First-principles data

## orthorhombic Mn2Co2Pt2AlGa (Pmn2_1, No. 31), 2/2 superlattice
PET-OMat-S (machine-learned potential) results
ΔH_f: -0.47 eV per atom

## rhombohedral CaTiSb2 (R-3m, No. 166)
vdW-DF results
N(E) within ~0.4 eV of E_F: 0.483 states/eV per atom

## rock-salt zinc selenide
hybrid DFT (HSE06) results
calculated bandgap: 0.00 eV
lab value: ZnSe (F-43m): band gap 2.58 eV (298 K)

## tetragonal Mo4IrRhCo2 (P4/mmm, No. 123), 1/1 superlattice
N12 results
volume per atom: 13.6 Å^3/atom

## orthorhombic ScCoB2 (Amm2, No. 38)
DFT (PBEsol) results
volume per atom: 11.1 Å^3/atom

## monoclinic WPt2Pd2 (C2/m, No. 12)
DFT (PBEsol) results
N(E) within ~0.4 eV of E_F: 0.723 states/eV per atom

## MnIr3 (P63/mmc)
PET-OMat-S (machine-learned potential) results
remark: not the ground state
ΔH_f: -0.16 eV per atom

## cubic Pt2In3Ga (Pn-3m, No. 224)
DFT (r2SCAN) results
lattice parameter along the a axis: 6.308 Å
crystal density: 10.64 g cm⁻³
average nearest-neighbor distance: 2.731 Å
Pt–neighbour distance averaged over the 8 closest atoms: 2.731 Å

## monoclinic TiNbW2C3 (P2/m, No. 10), 2/2 superlattice
DFT (PBEsol) results
ΔH_f: -0.50 eV per atom

## CoNi3Se2S2 (P-42m), 2 + 2 superlattice
DFT (PBEsol) results
volume per atom: 16.7 Å^3/atom

## trigonal Pt2TeSeS2 (P3m1, No. 156), 2/2 superlattice
OFR2 results
N(E) within ~0.4 eV of E_F: 0.242 states/eV per atom

## In2Ga2AsPSb2 (P2), 1 + 1 superlattice
r²SCAN+D3(BJ) results
remark: doubtful: it includes the strain energy of another functional's geometry
ΔH_f: -0.25 eV per atom